At the r2SCAN meta-GGA level, ZrCdMgGeO6 (R3, #146) shows a cell volume per atom of 11.2 Å³/atom.
At the PW91 level, Fe2ScIn3S8 (iron scandium indium sulfide) (R-3m, #166) (ε_biax = -0.75% in the (0001) plane) shows an electronic DOS in a window of about ±0.4 eV centered on the Fermi energy of 0.378 states/eV per atom, a spin polarization P close to the Fermi level of -97.09 % and a maximum spin magnetic moment on a single atom of 3.158 μ_B.
According to vdW-DF-cx, hexagonal boron nitride (ε_biax = +2.4% in the (0001) plane, all other strains zero) has an energy relative to the unstrained structure of 32.97 meV per atom and an average in-plane normal stress (+ tensile, − compressive) of 24.19 GPa.
At the DFT (PBE) level, LaYAl2O6 (lanthanum yttrium aluminum oxide) (Imm2, #44) shows a Debye temperature derived from elastic moduli of 625.0 K.
At the PBE+D3(BJ) level, TiZrS2Se2 (Pm, #6) (ε_biax = +1.2% in the (100) plane) (remark: doubtful) shows an electronic DOS in a window of about ±0.2 eV centered on the Fermi energy of 0.108 states/eV per atom.
At the rSCAN level, Te (tellurium) (Pm-3m, #221) shows an electronic DOS in a window of about ±0.2 eV centered on the Fermi energy of 0.562 states/eV per atom and a mean Fermi speed of 15.66 10⁵ m/s.
At the PBE+D3 level, ordered Rb0.5Li1.5O (P-3m1, #164) shows a hole conductivity effective mass (directional harmonic mean) of 6.158 m_0.
At the SevenNet-l3i5 (machine-learned potential) level, ZrWN2 (P-6) (remark: without LO-TO splitting) shows a highest optical phonon frequency at Γ of 663 cm⁻¹.